First-principles data

Ga2O3 with an amorphous structure, Ga atom (bonded to 4 O; to 5 O without the defect; 2.22 Å from the defect) at an O vacancy holding one H (charge +1; as H on metal; the missing O was bonded to 3 Ga; nearest metals Ga at 1.9 Å, Ga at 2.2 Å, Ga at 2.2 Å, Ga at 3.2 Å and Ga at 3.4 Å)
functional: r2SCAN
remark: not checked against measurements; a learned potential made the glass; without the cell's charged background, about 0.2 eV higher per unit of positive charge; with the core hole its sign may differ
initial-state Ga 1s binding-energy shift (relative to its element's mean in the defect-free film): 0.71 eV
initial-state Ga 1s binding-energy shift (relative to the same atom without the defect): 0.74 eV